{"compound": "Ba2Ge3SiO10", "space_group": "P21", "method": "DFT-HSE06", "E_f [eV atom⁻¹]": -2.35}
{"compound": "PdPtIn2(211) slab", "space_group": "Fm-3m", "method": "r2SCAN+rVV10", "E_surf [J/m2]": 1.27}
{"compound": "Ti3Pt", "space_group": "Pm-3n", "system": "(321) surface", "method": "DFT-r2SCAN", "E_surf [J/m2]": 2.22}
{"compound": "CuCd2InSe4(010) slab", "space_group": "Cm", "method": "r2SCAN+rVV10", "E_surf [J/m2]": 0.46}